Calculated properties

AlN, complex formed by S on the N site and Zr on the Al site, charge +1, spin 1/2, about Cs symmetry, nucleus: N with 3 Al at 1.85 to 1.87 Å and 1 Zr at 2.13 Å, 2.13 Å from the atom with the most spin by r2SCAN on HSE06 geometries -> quadrupolar coupling constant CQ for nitrogen-14 -0.62 MHz, spin density integrated over the atom's Voronoi cell 0.056 electrons